Simulation summary

* amorphous HfO2 with a surface OH density of 6.7 nm⁻², Cl atom (bonded to Si, and to Hf of the surface) of intact adsorbed Si2Cl6, surface concentration Γ = 0.84 nm⁻²: r2SCAN ΔSCF on r2SCAN+rVV10 geometries (remark: its lab check passed, but had no case like this; one small patch, and a learned potential made the glass; at best metastable, as a reacted form is lower) Cl 2p3/2 core-level binding energy (CLBE, from the surface's pre-adsorption vacuum level, aligned to one measured peak) 202.87 eV
* beta-gallia in C2/m, H in an interstitial position complexed with a Ti atom occupying a Ga lattice site, charge +1, spin 1/2, on the Ga site with 6 O at a mean 2.00 Å, about C1 symmetry, nucleus: Ti with 6 O at 1.95 to 2.21 Å, part of the defect and with the most spin: DD-PBE0 on HSE06 geometries (remark: not checked against measurements) nuclear quadrupole coupling constant CQ of ⁴⁷Ti -32.7 MHz
* GaN (gallium mononitride), vacant N site complexed with a Li atom occupying a Ga lattice site, q = 0, S = 1/2, approximate Cs symmetry: r2SCAN on HSE06 geometries (remark: this charge is never the stable one) total spin population on the Ga atoms 0.59 electrons, total spin population on the Li atoms 0.05 electrons, total spin population on the N atoms 0.36 electrons
* cubic yttrium(III) oxide in Ia-3, Zr atom occupying an Y lattice site complexed with a Hf atom occupying an Y lattice site, charge +1, spin 1/2, on the Y site with 6 O at a mean 2.28 Å and the Y site with 6 O at a mean 2.28 Å, about C1 symmetry, nucleus: Zr with 6 O at 2.11 to 2.26 Å, part of the defect and with the most spin: PBEsol on HSE06 geometries (remark: hardly checked against measurements for such a metal; much of the isotropic part may be the PAW potential's error; the isotropic part is numerically unsure by about 3 MHz; the orbital term is left out, and may be large; the isotropic part lacks core polarization) isotropic ⁹¹Zr HFCC -40.1 MHz
* H_i near the interfaces of the ZrO2/SiO2/Si(001) stack, 0.7 Å into the amorphous SiO2 from interface 2, the first interface of SiO2 with ZrO2, bonded to 1 O at charge +1, bonded to 2 Zr at charge -1, Fermi level at the VBM of Si, against H2 molecules: HSE06 (remark: one site in one model; not checked against measurements) formation energy of the +1 charge state -0.35 eV
* layered hexagonal (held flat) GaN with Be on 4.17% of the cation sites and Si on 4.17% of the cation sites, stress-free, one quasi-random Ga44Be2Si2N48 cell: r2SCAN+rVV10 (remark: not checked against measurements) unit-cell parameter a 3.268 Å, lattice parameter c 4.715 Å
* InGaZnO4 (indium gallium zinc oxide) in P2/m, interstitial O complexed with an Al atom occupying a Ga lattice site, Ga and Zn ordered in rows, charge -2, C1 symmetry, local vibrational mode: the 3rd highest of 3 found about its light atoms: PBEsol at r2SCAN's lattice (remark: its lab check passed, but had no case like this; the structure may be metastable in r2SCAN; may lie within the host's longitudinal optical band) harmonic wavenumber 679 1/cm
* GaP (F-43m) with Sn on 3.12% of the Ga sites (7.7×10²⁰ cm⁻³), periodic array of neutral dopants, at the undoped r2SCAN lattice, no spin-orbit coupling: r2SCAN (remark: not checked against measurements; the sampled k-points may miss some valleys) height of the Fermi level above the conduction band bottom 0.208 eV
* alpha-aluminium oxide, F atom occupying an O lattice site complexed with a F atom occupying an O lattice site, q = +1, S = 1/2, approximately C2 symmetry: r2SCAN on HSE06 geometries (remark: this charge is never the stable one) total spin population on the Al atoms 0.50 electrons, total spin population on the F atoms 0.25 electrons, total spin population on the O atoms 0.25 electrons
* non-crystalline In–Ga–Zn oxide with [In]:[Ga]:[Zn] = 2:1:3, O atom (bonded to 2 In and 1 Ga; 3.14 Å from the defect) at interstitial H (charge +1; as a hydroxyl; nearest metals In at 2.5 Å, In at 2.7 Å, In at 2.8 Å, Zn at 2.9 Å and Zn at 3.1 Å): r2SCAN (remark: not checked against measurements; a learned potential made the glass; without the cell's charged background, about 0.2 eV higher per unit of positive charge; with the core hole its sign may differ) initial-state O 1s binding energy relative to the average for oxygen in the defect-free film 0.12 eV, change in the atom's initial-state O 1s binding energy on introducing the defect 0.02 eV
* short-circuited RuO2(100)/Hf0.5Zr0.5O2(001)/RuO2(100) capacitor with a polar Pca2_1 film and O-terminated electrodes, 10 cation planes thick, ordered alloy, rutile RuO2 strained to fit the film, abrupt single-domain model, polarization counted from cubic fluorite, planes counted from the interface that the polarization points away from: r2SCAN+rVV10 (remark: not checked against measurements) Fermi-level density of states of cation layer 7 1.2e-05 per eV per cation, Fermi-level density of states of cation layer 8 0.00016 per eV per cation, Fermi-level density of states of cation layer 9 0.0024 per eV per cation, Fermi-level density of states of cation layer 10 0.047 per eV per cation
* reaction Co(EtCp)2* → Co(cyclo[C(CHCH3)CHCHCHCH])(EtCp)* + H* on Co(0001): harmonic transition-state theory on r2SCAN+rVV10//rev-vdW-DF2 (remark: the same calculation in rev-vdW-DF2 missed its lab check on barriers; its magnetic state may differ from rev-vdW-DF2's; an adsorbate's ring lies on the surface, and has nearly left its metal) log10 of the reverse rate coefficient in s⁻¹ per surface site at 300 °C, for unit coverages of the reacting species -0.7
* α-quartz GeO2 in P3121, F on O's site next to interstitial H, charge +1, spin 1/2, about C1 symmetry: HSE06 (remark: this charge is never the stable one) total spin population on the F atoms 0.00 electrons, total spin population on the Ge atoms 0.50 electrons, total spin population on the H atoms 0.01 electrons, total spin population on the O atoms 0.49 electrons
* WN (tungsten mononitride) in Pm-3m, one extra Pt atom, kick-out configuration on an W site: r2SCAN net Bader charge of platinum 0.39 e, μ(Pt) 0 Bohr magnetons, Ω_rel 8.6 Å3, shortest platinum-nitrogen distance 2.05 Å
* bimolecular gas-phase exchange TiBr4 + GeH4 → TiHBr3 + GeH3Br: ωB97M-V//ωB97X-D3(BJ) κ_Eck at 100 °C for the highest-lying TS 1, κ_Eck at 200 °C for the highest-lying TS 1, κ_Eck at 300 °C for the highest-lying TS 1, κ_Eck at 400 °C for the highest-lying TS 1
* non-crystalline In–Ga–Zn oxide with [In]:[Ga]:[Zn] = 2:3:1, O atom (bonded to 1 In and 2 Ga at 1.81 to 2.11 Å), quenched sample no. 6, free of defects: r2SCAN with semicore states (remark: such values missed their lab check; a learned potential made the glass) nuclear quadrupole coupling constant C_Q of ¹⁷O 4.30 MHz
* Cu (copper) in Fm-3m, cleavage fracture on a (100) plane decorated with Mo_Cu substitutional defects, Mo coverage 3.92 atoms nm⁻² or 1 per 4 primitive 1×1 cells, no net cell charge, cleavage through a 1.79 Å interlayer gap: r2SCAN+rVV10 on r2SCAN geometries (remark: not checked against measurements) change in unrelaxed cleavage energy per Mo atom with respect to the pristine crystal 0.45 eV, ideal cleavage strength (rigid separation, estimated at the opening where the r2SCAN stress peaks) 26.9 GPa, peak traction change Δσ_max/σ_max,0 relative to the pure crystal (estimated at the r²SCAN peak opening) 6.4 %
* bare (0001)-oriented Ru, band of the Ru-C stretch of CH2 bonded to C and Ru (mixed with the skeletal bend at CH bonded to two C, Pt and Ru; one mode per cell) at the reacting site after the step Pt(MeCp)Me3 → C9H15Pt* + H* (Pt(MeCp)Me3 dissociates at a C-H bond of the ring's methyl), 1.0 nm² per periodic cell: r2SCAN+rVV10 (remark: the product may have lower forms) average interatomic distance in the bonds that stretch 2.174 Å, axial component of the bond's Cartesian interatomic force constant 6.1 eV/Å², assigned motion's contribution to the vibrational band 43 %
* non-crystalline In–Ga–Zn oxide with [In]:[Ga]:[Zn] = 1:4:1, Zn atom (bonded to 5 O; 3.09 Å from the defect) at an O vacancy (charge 0; the missing O was bonded to 2 Ga; nearest metals Ga at 1.7 Å, Ga at 1.7 Å, Zn at 2.7 Å, Ga at 2.9 Å and Zn at 3.1 Å): r2SCAN (remark: such values missed their lab check; a learned potential made the glass; the sign means little, as η is near 1) ⁶⁷Zn NMR quadrupolar coupling parameter C_Q -9.0 MHz, asymmetry parameter η of the electric field gradient tensor 0.99
* gas-phase ion-pair formation e⁻ + Ge(Me-amd)2 → Ge(Me-amd)⁺ + Me-amd⁻ + e⁻, Me-amd: N,N'-dimethylacetamidinato: PBE0-D3(BJ)//ωB97X-D3(BJ) (remark: not checked against measurements) thermodynamic threshold energy at 0 K 7.11 eV
* Zn4SeS3 in P-43m, As on Zn's site, an ordered alloy: G₀W₀@r2SCAN + r2SCAN relaxation energies (remark: a charge may not be stable; the host's gap may be too narrow; not converged with the cell's size; not checked against measurements) (+/2+) level relative to the valence band maximum 0.38 eV
* zinc-blende GeSi, Mg atom occupying a Si lattice site, ordered supercell, q = 0, 2 unpaired spins, defect density 1e20 cm⁻³: r2SCAN + T-matrix and Boltzmann transport (remark: this method missed its lab check; leaves out scattering by the defect's spin or reorientation; the change in the bonds probably reaches beyond the atoms calculated; rough, as its electronic state depends on the k-points; the real, disordered material conducts heat much less well; sensitive to a small gap between the defect's levels) κ_lat at 300 K with the defects modeled as pure mass disorder 127 W/(m K), phonon thermal conductivity at 300 K with defect-induced force-constant changes but no mass difference 41.2 W/(m K)
* diamond (carbon), substitutional S dopant, q = -1, S = 1/2, approximately C_2v symmetry: r2SCAN on HSE06 geometries (remark: probably depends on the cell's size) total spin population on the C atoms 0.74 electrons, total spin population on the S atoms 0.26 electrons
* clean wurtzite ZnO(10-10), C atom (bonded to 2 H, C and S) of intact adsorbed EtSH, surface concentration Γ = 0.75 nm⁻²: r2SCAN ΔSCF on r2SCAN+rVV10 geometries (remark: not checked against measurements; at best metastable, as a reacted form is lower) C 1s XPS binding-energy shift relative to C bonded to 2 H, C and S in gas-phase C2H5SH -0.29 eV, initial-state part of the C 1s shift (relative to C bonded to 2 H, C and S in gaseous EtSH) 1.06 eV, final-state (screening) part of the C 1s shift (relative to C bonded to 2 H, C and S in gaseous EtSH) -1.35 eV